Calculated properties

DFT (r2SCAN) gives Ta4Mn5Al in P4/mmm, #123 a plasma frequency of 3.22 eV, a rms Fermi velocity of 4.60 ×10⁵ m/s, a resistivity times mean free path of 23.6 ×10⁻¹⁶ Ω m², a lowest plasma frequency of 1.37 eV, a highest plasma frequency of 3.82 eV and a resistivity times mean free path along best axis of 17.0 ×10⁻¹⁶ Ω m².

r2SCAN+rVV10 shifted to the HSE06 gap predicts that ScHBr2 in R3m has an onset of direct absorption at 1 per μm of 3.71 eV, a calculated onset above band gap of 0.18 eV, an onset of direct absorption at 10 per μm of 3.84 eV, a direct absorption at 589 nm of 0.00 per μm and an efficiency of an ideal solar cell 0.5 μm thick by direct absorption of 0.5 %.